Computed values

| compound | case | theory | mean distance from P to 4 O neighbours (for the defect's P) [Å] |
|---|---|---|---|
| hafnon (hafnium orthosilicate) | defect pair of an Al atom occupying a Si lattice site and a P atom occupying a Si lattice site, charge 0, Cs symmetry | RPBE at r²SCAN's lattice | 1.549 |
| alpha-quartz silicon dioxide | defect pair of a Ge atom occupying a Si lattice site and a P atom occupying a Si lattice site, charge +1, C1 symmetry | RPBE at r²SCAN's lattice | 1.551 |